First-principles data

bare α-Al2O3 (0001) substrate, adsorbed product of the step NH3 → NH2* + H* (NH3 dissociates at a bond to H), θ = 0.73 nm⁻² by r²SCAN on r²SCAN+rVV10 geometries (remark: the product may have lower forms) -> E_vac(with adsorbate) − E_vac(without adsorbate) 0.16 eV
hydroxylated m-HfO2(-111) termination (per nm²: 2.3 terminal OH, 2.3 μ-OH, 2.3 H2O), adsorbed atomic O, θ = 0.76 nm⁻² by r²SCAN on r²SCAN+rVV10 geometries -> E_vac(with adsorbate) − E_vac(without adsorbate) 0.04 eV